Sr2Ag3In4Al in P-4m2, tetragonal | DFT-r2SCAN | interband ε2 (3 eV) 11 | interband ε2 (5 eV) 3.9
Tl4Mg3MnF12 in Im-3m, cubic | r2SCAN+U | mean Bader basin volume (Tl) 23.9 Å³ | mean Bader basin volume (Mg) 4.7 Å³ | mean Bader basin volume (Mn) 9.6 Å³ | mean Bader basin volume (F) 13.4 Å³
Y3P2Se in Immm | DFT-r2SCAN | nearest neighbours (Y–P) 2.79 Å | nearest neighbours (Y–Se) 2.85 Å
HfCoNiSi2 in I-4m2 | DFT-r2SCAN | sizes of spin moments (with spin-orbit coupling, Co) 0.92 μB | sizes of spin moments (with spin-orbit coupling, Ni) 0.28 μB
Sr2FeNbO6 (strontium iron niobate) in P4/mmm, tetragonal | r2SCAN with spin–orbit coupling | magnetic anisotropy constant -0.31 MJ/m³ | magnetic anisotropy energy -0.24 meV per magnetic atom
Mg6Ga5Ge in Cmmm, orthorhombic | DFT-r2SCAN | mean Bader charge (Mg) 1.53 e | mean Bader charge (Ga) -1.48 e | mean Bader charge (Ge) -1.78 e
SrPt4As6 in C2/c, monoclinic | DFT-r2SCAN | electron density of states mass 0.55 m_e | effective density of conduction states at 300 K 1e+19 per cm³ | distance to the next conduction band 0.78 eV | hole mass 0.45 m_e | hole density of states mass 0.93 m_e | effective density of valence states at 300 K 2.3e+19 per cm³
Ca2Ag2Si in Immm, orthorhombic | DFT-r2SCAN | field gradient Vzz (Ca) 0.95 ×10²¹ V/m² | field gradient's asymmetry (Ca) 0.24 | quadrupole coupling size (Ca) 0.937 MHz | highest NQR line (Ca) 0.200 MHz | field gradient Vzz (Ag) 18.6 ×10²¹ V/m² | field gradient's asymmetry (Ag) 0.07
PuO(AsO4) in C2/c | DFT-r2SCAN | distance to the next valence band of its spin 0.13 eV
MgTiAg2 in Fm-3m, cubic | DFT-r2SCAN | interband ε2 (3 eV) 11 | interband ε2 (5 eV) 11
Sr2Mg3In2 in C2/m, monoclinic | DFT-r2SCAN | formation energy -0.32 eV/atom
FrLiSe in P4/nmm, tetragonal | r2SCAN+rVV10 | distance to the next valence band 0.00 eV
Y4C2TeS in P-6m2 | DFT-HSE06 | calculated band gap with spin-orbit coupling 0.00 eV
Au5Ge2Sb2 in C2/m, monoclinic | DFT-r2SCAN | volume 22.4 Å³/atom
C13H11N3O2Os in P-1 | DFT-HSE06 | calculated least direct gap 3.11 eV | calculated band gap with spin-orbit coupling 3.03 eV | calculated least direct gap with spin-orbit coupling 3.09 eV
CsNpVBr6 in P312 | r2SCAN+U | magnetisation 0.22 T
ScCuP2 in P4/nmm, tetragonal | DFT-r2SCAN | unscreened plasma energy of free electrons 5.12 eV | least unscreened plasma energy over polarisations 1.55 eV | lowest plasmon 18.55 eV | sunlight absorbed by an opaque piece 45 % | daylight through a 10 nm film 29 % | width of hyperbolic range 0.60 eV
RbCoSeCl6 in P1, triclinic | r2SCAN+U+rVV10 | energy above hull 110 meV/atom | density 2.87 g/cm³
SrCoF4 in I41/a | r2SCAN+U | gap slope with pressure 25.5 meV/GPa | calculated gap slope with log volume -1.49 eV | calculated least direct gap slope with log volume -1.30 eV | log moment slope with log volume 0.06 | hydrostatic bulk modulus 58.3 GPa
RbGaS2 in C2/c, monoclinic | r2SCAN+rVV10 | elastic constant (C46) 0.0 GPa
Rh2ZrGa in Fm-3m, cubic | DFT-r2SCAN | volume 15.6 Å³/atom
Li in Fm-3m | DFT-r2SCAN | elastic constant (C11) 15.4 GPa | elastic constant (C12) 11.8 GPa | elastic constant (C44) 8.8 GPa
Mg2AgGa9 in P4/mmm | DFT-r2SCAN | nearest neighbours (Ag–Ga) 2.91 Å | nearest neighbours (Ga–Ga) 2.91 Å | nearest neighbours (Mg–Ga) 2.91 Å
Pd6Ag2BP in R-3, rhombohedral | DFT-r2SCAN | electrons per atom (filled shells, Pd 4d) 9.3 | band centre from the Fermi level (filled shells, Pd 4d) -3.01 eV | electrons per atom (filled shells, Ag 4d) 9.8 | band centre from the Fermi level (filled shells, Ag 4d) -4.36 eV | electrons per atom (filled shells, B 2p) 2.3 | band centre from the Fermi level (filled shells, B 2p) -4.71 eV
Cs2AgSb in Cmcm, orthorhombic | r2SCAN+rVV10 | mean Bader charge (Cs) 0.69 e | mean Bader charge (Ag) -0.34 e | mean Bader charge (Sb) -1.05 e
C12H12CoN2O6V2 in P-1, triclinic | r2SCAN+rVV10 | field gradient Vzz (Co) -14.8 ×10²¹ V/m² | field gradient's asymmetry (Co) 0.17 | quadrupole coupling size (Co) 151 MHz | highest NQR line (Co) 32.2 MHz
EuPd in Cmcm, orthorhombic | DFT-r2SCAN | states at the Fermi level 0.87 per eV per atom
BaTiPt in P4/nmm, tetragonal | DFT-r2SCAN | resistivity times mean free path along worst axis 23.3 ×10⁻¹⁶ Ω m²
Y2CuAg3 in P4mm, tetragonal | DFT-r2SCAN | bulk modulus 83 GPa
Tl2ZnNp3O12 in P-1, triclinic | r2SCAN+U | nearest neighbours (Np–O) 1.85 Å | nearest neighbours (Zn–O) 2.02 Å | nearest neighbours (Tl–O) 2.78 Å
YFe2Ge2 in I4/mmm | DFT-r2SCAN | states at the Fermi level 0.32 per eV per atom
Pd6Ag5Sn in P2/m, monoclinic | DFT-r2SCAN | colour CIELAB (L*) 81 | colour CIELAB (a*) 2 | colour CIELAB (b*) 5 | colour CIELAB (C*) 5